Compound, Space group, System, Method, Remark, ²⁹Si Fermi contact term [MHz], Anisotropic part b of the silicon-29 hyperfine interaction (where A∥ = a + 2b) [MHz]
4H-SiC, #186, "Si(i) defect, 4H polytype, charge +1, spin 1/2, about C1 symmetry, nucleus: Si with 4 C at 1.87 to 1.89 Å, 2.93 Å from the atom with the most spin", PBEsol on HSE06 geometries, "this charge is never the stable one; probably depends on the cell's size; sensitive to the k-mesh; rough, as it's sensitive to the k-mesh; the isotropic part lacks core polarization", -39.7, -1.15